Simulation summary

At the optB88-vdW//rev-vdW-DF2 level, COOH adsorbed on Ru(10-15) precovered with 1.8 PhEt per nm² (1.69 nm² cell, PhEt: ethylbenzene) (remark: the same calculation in rev-vdW-DF2 missed its lab check on clean surfaces; the clean surface's cell may differ in width) shows a shift in adsorption energy vs. the clean surface (positive if weaker) of -0.06 eV.

According to RPBE//rev-vdW-DF2, H2 adsorbed on the Ir(211) surface precovered with 14.6 × 10^14 F atoms/cm² (surface cell area 1.09 nm²) (remark: the same calculation in rev-vdW-DF2 missed its lab check on clean surfaces; an adsorbed state may be short-lived; it may split as it lands; the layer has a lower arrangement that the search missed) has a shift in adsorption energy vs. the clean surface (positive if weaker) of -0.01 eV.

According to r2SCAN+rVV10//rev-vdW-DF2, SiH4* on Co/Si-terminated CoSi(100) bearing 3.2 pre-adsorbed N,N′-dimethylacetamidinate (Me-amd) ligands per nm² (1.56 nm² cell, Me-amd: N,N'-dimethylacetamidinate) (remark: the same calculation in rev-vdW-DF2 missed its lab check on clean surfaces; it may split as it lands; the layer has a lower arrangement that the search missed; the slab's lower magnetic state isn't used; the clean surface's cell may differ in width) has a shift in adsorption energy vs. the clean surface (positive if weaker) of 0.18 eV.

At the optB88-vdW//rev-vdW-DF2 level, C2H5 adsorbed on the Mo(110) surface with 2.3 preadsorbed acetylacetonate ligands per nm² (1.75 nm² cell, acac: acetylacetonate) (remark: the same calculation in rev-vdW-DF2 missed its lab check on clean surfaces; the layer has a lower arrangement that the search missed; the clean surface's cell may differ in width) shows a shift in adsorption energy vs. the clean surface (positive if weaker) of 0.38 eV.